Computed values

| crystal | case | theory | remark | result |
|---|---|---|---|---|
| amorphous Ga-Zn oxide (Ga:Zn = 1:2) | hydroxyl's O at interstitial H (charge -1; with two electrons trapped on metals) | LAK on r2SCAN geometries | such values missed their lab check; a learned potential made the glass; some sites may ionize in a larger cell; some sites aren't minima in HSE06; most sites include a lasting rearrangement of the glass; most sites are probably less stable than at charge +1 | average absolute ¹⁷O quadrupole coupling constant C_Q for 32 sites 5.83 MHz; minimum magnitude of the ¹⁷O quadrupolar coupling constant C_Q over 32 sites 2.68 MHz; greatest magnitude of C_Q = e²qQ/h for ¹⁷O among 32 sites 7.16 MHz; SD (1σ) of abs(C_Q) for ¹⁷O over 32 sites 1.26 MHz; ¹⁷O NQCC magnitude abs(C_Q), averaged over the 3 sites where it is bonded to 2 Ga 6.24 MHz; unsigned ¹⁷O QCC (C_Q), avg. of the 5 O(1 Ga, 1 Zn) sites 6.39 MHz |
| amorphous In-Ga-Zn oxide (In:Ga:Zn = 5:1:6) | O atom (of those within 4 Å) whose 1s level changes most at an O vacancy (charge +2) | LAK on r2SCAN geometries | such values missed their lab check; a learned potential made the glass; some sites aren't minima in HSE06; some sites include a lasting rearrangement of the glass | mean abs(C_Q) of ¹⁷O over 5 sites coordinated by 1 In, 1 Ga and 2 Zn 2.61 MHz; unsigned ¹⁷O QCC (C_Q), avg. of the 5 O(1 In, 3 Zn) sites 2.13 MHz |